Calculated properties

rSCAN gives LaTlInBiSe4 [P2/m] (remark: doubtful: it includes the strain energy of another functional's geometry) an enthalpy of mixing ΔH_mix from the P2/m end members LaIn2BiSe4 and LaTl2BiSe4 of 5.216 meV/atom.